Calculated properties

cuprite Cu₂O, Cd replacing Cu (Cd_Cu) by DFT (r2SCAN) → Bader charge on Cd for defect charge state q = +1 0.92 e, Bader charge on Cd for defect charge state q = 0 0.64 e, Bader charge on Cd for defect charge state q = -1 0.30 e
monoclinic ZrO2 (space group P21/c), In on Zr's site, charge -1, atom: O with 3 Zr at 2.12 to 2.22 Å and 1 In at 2.40 Å, 2.4 Å from the defect by r²SCAN ΔSCF (remark: such values missed their lab check) → O 1s core-level shift relative to the same site in the perfect crystal -0.49 eV, O 1s XPS chemical shift vs. the mean of all oxygen sites in the defect-free crystal -0.27 eV, O 1s initial-state CLS vs. the equivalent site in defect-free bulk -0.46 eV, final-state term of the O 1s CLS (referenced to the equivalent site in the defect-free bulk) -0.03 eV
W(110)-supported In3 cluster, prior to any reaction with the substrate by r²SCAN+rVV10 (remark: this method missed its lab check) → energy of the heaped or upright form less the flat-lying form 1.36 eV
gas-phase dissociative electron attachment e⁻ + CF3CHFCF3 → i-C3F7 + H⁻, parent molecule: 1,1,1,2,3,3,3-heptafluoropropane by B2GP-PLYP-D3(BJ)//ωB97X-D3(BJ) (remark: not checked against measurements) → 0 K thermochemical threshold energy 3.76 eV
cristobalite-like GeSe₂ (space group I4̄2d), Si interstitial (Siᵢ) by DD-RSH-CAM (remark: this charge state isn't settled) → dNN(Si–Se) at q = +4 2.34 angstrom, dNN(Si–Se) at q = +2 2.56 angstrom, dNN(Si–Se) at q = +1 2.22 angstrom, dNN(Si–Se) at q = 0 2.24 angstrom, dNN(Si–Se) at q = -1 2.24 angstrom, dNN(Si–Se) at q = -2 2.21 angstrom
vapor-phase elimination of atomic Cl from IrCl₃Br to give IrCl₂Br by CCSD(T)//ωB97X-D3(BJ) (remark: not checked against measurements; a ground state's spin is unsure) → bond strength (BDE, 0 K) 2.10 eV
a-SiO₂ with an OH site density of 4.1 sites/nm², MoOCl4 adsorbed on a full inhibitor layer of acetic acid (bound by AcOH + OH* → C2H3O2* + H2O; 3.4 per nm²), less one molecule per cell,, slab cell with a surface area of 1.45 nm² by r²SCAN+rVV10 (remark: not checked against measurements; one patch of a glass that a learned potential made; the slab has a lower form) → non-dissociative adsorption energy (negative if bound) -0.97 eV
gas-phase ion-pair formation e⁻ + GeMe3(NHtBu) → GeMe3⁻ + NHtBu⁺ (rearranged) + e⁻ by PBE0-D3(BJ)//ωB97X-D3(BJ) (remark: not checked against measurements) → 0 K thermochemical threshold energy 7.21 eV
gas-phase reaction CH3N(CH3)CH2CH2NCH2 → CH3N(CH3)CH2CH2 + CH2N by a collision-limit estimate on PBE0-D3(BJ) with Lindemann falloff (remark: not checked against measurements) → log₁₀ kub (s⁻¹), upper bound at T = 300 °C and p(N₂) = 100 Pa -6.8
gaseous Ta(NtBu)(NMe2)2, name: (tert-butylimido)bis(dimethylamido)tantalum by PBE0-D3(BJ)//ωB97X-D3(BJ) (remark: not checked against measurements) → first vertical ionization energy 6.39 eV, adiabatic ionization potential 5.83 eV, EA_v 0.35 eV, EA_adiab 0.43 eV, anion VDE 0.44 eV
near-interface Si dangling bond with three Si neighbours in HfO₂/SiO₂/Si(001), 0.6 Å into the Si from interface 4, the lower (001) face of Si against SiO2, total charge 0, reaction: Si• + H2 → Si-H + H by HISS (remark: one path at one site in one model; the released atom ends up bonded, not free; an end point may not be fully relaxed; more than one step, with one saddle converged; the same calculation in HSE06 missed its lab check) → energy barrier from the initial state to the transition state 1.08 eV
HfO₂ (space group P2₁/c), baddeleyite phase, a < b < c, β = 100°, uniaxial compression along [001], all other stress components relaxed by DFT (r2SCAN) → compressive Cauchy stress at a compressive strain of 0.8% 1.62 GPa, compressive Cauchy stress at a compressive strain of 2% 3.88 GPa, compressive Cauchy stress at a compressive strain of 4% 7.62 GPa, compressive Cauchy stress at a compressive strain of 6% 11.4 GPa, compressive Cauchy stress at a compressive strain of 8% 14.8 GPa, compressive Cauchy stress at a compressive strain of 10% 18.0 GPa